Within PBE+U, CoNaP₂O₇ in C2 is found to have a magnetic moment per atom of 0.00 μB per atom. Within DFT-PBEsol, MnS in I4̄m2 (biaxially strained by -2.25% in the (001) plane) is found to have a magnetic moment per atom of 0.00 μB per atom.